First-principles data

Formula; Case; Functional; Remark; Result
F-loss channel forming TiF(OH)₂⁻ in DEA to gaseous TiF₂(OH)₂; -; PBE0-D3(BJ)//ωB97X-D3(BJ); not checked against measurements; thermochemical threshold E_th(0 K) 5.34 eV
HfO₂ (monoclinic, P21/c); clamped to the polar phase's (011) plane at +1% biaxial strain, in its own lowest orientation; GGA-PBEsol; not checked against measurements; "smallest pseudocubic lattice constant 4.974 Å; middle pseudocubic lattice parameter 5.218 Å; longest pseudocubic axis 5.281 Å"
O atom loss from gaseous OsO₄ to form OsO₃; -; B2GP-PLYP-D3(BJ)//ωB97X-D3(BJ); not checked against measurements; energy required to break the bond at T = 0 K 4.81 eV
amorphous oxide of In and Ga in the atomic ratio 1:1; "In atom (bonded to 5 O; to 6 O without the defect; 2.55 Å from the defect) at an O vacancy (charge 0; the missing O was bonded to 4 In; nearest metals In at 1.7 Å, In at 2.1 Å, In at 2.5 Å, In at 2.6 Å and Ga at 3.8 Å)"; r²SCAN; "such values missed their lab check, which had only other elements; a learned potential made the glass; includes a lasting rearrangement of the glass"; "¹¹⁵In NQCC (C_Q) 298 MHz; quadrupole asymmetry parameter η 0.84"